Computed values

* WOBr2I2 (C2/m, no. 12): rVV10 (remark: without LO-TO splitting) top optical phonon 489 cm-1
* NiAgCu2 (P4mm, no. 99): DFT (PBEsol) (remark: without LO-TO splitting) top optical phonon 260 cm-1
* LiRuAs2O6 (R3): SevenNet-l3i5 (machine-learned potential) (remark: not the ground state; doubtful; without LO-TO splitting) top optical phonon 689 cm-1
* Al2SeSTe (Cc): HSE06 hybrid DFT (remark: without LO-TO splitting) top optical phonon 462 cm-1
* Ti2Nb4C3 (P-3m1, no. 164): DFT (PBEsol) (remark: without LO-TO splitting) top optical phonon 646 cm-1
* Si3C2 (Cm, no. 8), +1.6% biaxial strain in (001), no Poisson relaxation: PET-OMAD-S (machine-learned potential) (remark: without LO-TO splitting) top optical phonon 952 cm-1
* HfNi2P2 (P-3m1): DFT (PBEsol) (remark: without LO-TO splitting) top optical phonon 386 cm-1
* Mn4Co4BiSb3 (P-43m, no. 215): PET-OMat-S (machine-learned potential) (remark: without LO-TO splitting) top optical phonon 238 cm-1
* HfZrCoNi (Amm2, no. 38), (001) biaxial strain, ε = -1%: r2SCAN meta-GGA (remark: without LO-TO splitting) top optical phonon 229 cm-1
* GaAl2N3 (I-4m2, no. 119), [100] axis strained uniaxially by +1.6%: DFT (PBEsol) (remark: without LO-TO splitting) top optical phonon 752 cm-1
* YCuGe (P63mc, no. 186): MACE-MPA-0 (machine-learned potential) (remark: without LO-TO splitting) top optical phonon 215 cm-1
* Ge3Si11 (I-4m2, no. 119): r2SCAN meta-GGA (remark: without LO-TO splitting) top optical phonon 507 cm-1